Calculated properties

With r²SCAN, quasi-harmonic to first order, we obtain for Li2Si2O5 (Ccc2) a r2SCAN Grüneisen parameter γ at 300 K of 0.71 and a constant-volume thermal pressure coefficient at 300 K from the r2SCAN functional of 1.63 MPa/K.